Calculated properties

PBEsol predicts that KYLuF7 [Amm2] (remark: doubtful: the cell and its end members may not have kept one structure) has a mixing energy relative to KY<sub>2</sub>F<sub>7</sub> and KLu<sub>2</sub>F<sub>7</sub> in the Cmmm structure of 0.826 meV atom⁻¹.